reduced-density amorphous InGaZnO₄ (ρ = 5.53 g cm⁻³), Zn atom (bonded to 4 O; 3.52 Å from the defect) at interstitial H (charge +1; as a hydroxyl; nearest metals In at 2.6 Å, Ga at 2.6 Å, In at 3.0 Å, Ga at 3.0 Å and Zn at 3.5 Å)
functional: DFT-r2SCAN
remark: such values missed their lab check; a learned potential made the glass; includes a lasting rearrangement of the glass
⁶⁷Zn NQCC (C_Q): -20.9 MHz
η (EFG): 0.84